First-principles data

1. Sn2HgC3N6 [C2/m, #12]: WC (remark: doubtful: it includes the strain energy of another functional's geometry) heat of formation 0.26 eV atom⁻¹